GGA-PBEsol run on GaGdO3 (space group #63) finished: heat of formation = -2.7 eV atom⁻¹
PET-OMat-S (machine-learned potential) run on Ba2CoKN (space group #123) finished: heat of formation = 0.1 eV atom⁻¹